Compound, System, Functional, Remark, E_seg relative to a substitutional site in bulk Ru (negative if bound) [eV]
Co at the (20-21)[1-210] symmetric tilt grain boundary in hcp Ru, "substituting for Ru 2.2 Å from the boundary plane, one solute atom per 0.72 nm²", r²SCAN, this method missed its lab check, -0.16